clean Mo(110) surface after addition of 1.2 S/nm², recoil ejection of Mo from the surface, Mo kicked along the outward surface normal, bonded to the surface by 10 Mo-Mo and 1 Mo-S bonds, 1.66 Å beneath the topmost atom, 0.84 nm² supercell, T = 0 K by r²SCAN molecular dynamics (remark: not checked against measurements) => outward kinetic energy left to the Mo once it has escaped (estimated after a recoil of 7.748 eV) 0.05 eV, outward kinetic energy left to the Mo once it has escaped (estimated after a recoil of 8.174 eV) 0.46 eV, outward kinetic energy left to the Mo once it has escaped (estimated after a recoil of 10.55 eV) 2.83 eV